Calculated properties

Task: estimate the BEEF-vdW + harmonic transition-state theory on rescaled rev-vdW-DF2 geometries and vibrations result for oxygen in-diffusion at Ru(101̄1) (4.5 O/nm² (3/cell), weakest-bound adatom, surface → subsurface (≤ 2.15 Å deep), most stable site of each, rest on the surface) (remark: not checked against measurements).
Answer: decimal logarithm of the rate constant k in reciprocal seconds at 200 °C -18.9, decimal logarithm of the rate constant k in reciprocal seconds at 300 °C -13.4 and decimal logarithm of the rate constant k in reciprocal seconds at 400 °C -9.5